Calculated properties

crystal	symmetry	system	theory	result
Ba6Se3TeS2	C2/m	ε_biax = -3% in the (001) plane	r²SCAN	lowest ω_opt(Γ) (< 0 if imaginary) 49.42 cm^-1; orientationally averaged electronic relative permittivity ε_r,∞ 4.873; directionally averaged long-wavelength refractive index 2.207
SrPtGe3	I4mm	at p = 5 GPa	MACE-MPA-0 (machine-learned potential)	lowest ω_opt(Γ) (< 0 if imaginary) 82.84 cm^-1
Pb2HgSnTe4	R3m	-	PET-MAD-S 1.6 (machine-learned potential)	lowest ω_opt(Γ) (< 0 if imaginary) 32.55 cm^-1
Fe3Ge	Pm-3m	-	r²SCAN	lowest ω_opt(Γ) (< 0 if imaginary) 195.4 cm^-1
cubic inverse perovskite Ca3GeO	-	-	SOGGA	lowest ω_opt(Γ) (< 0 if imaginary) 110.9 cm^-1
LaScPd2Ga2	P-3m1	-	MACE-MPA-0 (machine-learned potential)	lowest ω_opt(Γ) (< 0 if imaginary) 60.71 cm^-1
MgFeNi2C	P4/mmm	-1% uniaxial strain parallel to [100]	MACE-MPA-0 (machine-learned potential)	lowest ω_opt(Γ) (< 0 if imaginary) 102.7 cm^-1
MgZnS2	Pna2_1	ε_biax = +1% in the (001) plane	r²SCAN	lowest ω_opt(Γ) (< 0 if imaginary) 76.12 cm^-1; orientationally averaged electronic relative permittivity ε_r,∞ 4.483; directionally averaged long-wavelength refractive index 2.117
LaZrN2	R-3m	-	GGA-PBEsol	lowest ω_opt(Γ) (< 0 if imaginary) 123.4 cm^-1; phonon-induced electrical resistivity parallel to the basal plane at 300 K 15.57 μΩ-cm; phonon contribution to the c-axis resistivity at 300 K 17.02 μΩ-cm; λ_e-ph 0.452; electronic mean free path at T = 300 K 8.396 nm
CoPtCu10	C2/m	at p = 3 GPa	MACE-MPA-0 (machine-learned potential)	lowest ω_opt(Γ) (< 0 if imaginary) 85.59 cm^-1
Hf2Ti2SSe7	P3m1	+2% biaxial strain in the (0001) plane	r2SCAN+D3(BJ)	lowest ω_opt(Γ) (< 0 if imaginary) 16.34 cm^-1
Cu3Au-type Mn3Ge	-	ε_biax = -1% in the (001) plane	GGA-PBEsol	lowest ω_opt(Γ) (< 0 if imaginary) 185.9 cm^-1
Fe2CrCSn	P4/mmm	-	PET-OMat-S (machine-learned potential)	lowest ω_opt(Γ) (< 0 if imaginary) 109.4 cm^-1
AuO2F6	P-1	at 4 GPa	r2SCAN+D3(BJ)	lowest ω_opt(Γ) (< 0 if imaginary) 125.2 cm^-1
TlSe-type InGaTe2	-	at p = 4 GPa	MACE-MPA-0 (machine-learned potential)	lowest ω_opt(Γ) (< 0 if imaginary) 13.77 cm^-1
AgNi2InSb	P3m1	-	GGA-PBEsol	lowest ω_opt(Γ) (< 0 if imaginary) 88.88 cm^-1; phonon-induced electrical resistivity parallel to the basal plane at 300 K 9.034 μΩ-cm; phonon contribution to the c-axis resistivity at 300 K 25.82 μΩ-cm; λ_e-ph 0.210; electronic mean free path at T = 300 K 12.56 nm
Mg3Zn3GeO8	C2/m	-	r²SCAN	lowest ω_opt(Γ) (< 0 if imaginary) 92.64 cm^-1; orientationally averaged electronic relative permittivity ε_r,∞ 3.575; directionally averaged long-wavelength refractive index 1.891
C2Si3	Cm	-	PET-OMat-S (machine-learned potential)	lowest ω_opt(Γ) (< 0 if imaginary) 145.6 cm^-1
InAl3PAs3	Pmm2	at p = 4 GPa	r2SCAN+D3(BJ)-ATM	lowest ω_opt(Γ) (< 0 if imaginary) 56.71 cm^-1; orientationally averaged electronic relative permittivity ε_r,∞ 8.460; directionally averaged long-wavelength refractive index 2.909
Al4P3Sb	I-42m	-	GGA-PBEsol	lowest ω_opt(Γ) (< 0 if imaginary) 101.8 cm^-1; average κ_L at 300 K 24.87 W/m-K; basal-plane (⊥ c) lattice thermal conductivity at T = 300 K 26.17 W/m-K; lattice thermal conductivity parallel to c (300 K) 22.28 W/m-K; average κ_L at 300 K (isotopically pure) 25.18 W/m-K
WGe	P2_13	-3% uniaxial strain parallel to [111]	GGA-PBEsol	lowest ω_opt(Γ) (< 0 if imaginary) 89.51 cm^-1
NaLi2As	R3m	-	PET-OMat-S (machine-learned potential)	lowest ω_opt(Γ) (< 0 if imaginary) 97.74 cm^-1; average κ_L at 300 K 2.086 W/m-K; basal-plane (⊥ c) lattice thermal conductivity at T = 300 K 2.530 W/m-K; lattice thermal conductivity parallel to c (300 K) 1.196 W/m-K; average κ_L at 300 K (isotopically pure) 2.090 W/m-K
Cu3N	Pm-3m	ε_biax = +1.5% in the (001) plane	PBEsol+U	lowest ω_opt(Γ) (< 0 if imaginary) 91.62 cm^-1
Ti3Co2Cu3	P-62m	-	EAM (force field)	lowest ω_opt(Γ) (< 0 if imaginary) 53.32 cm^-1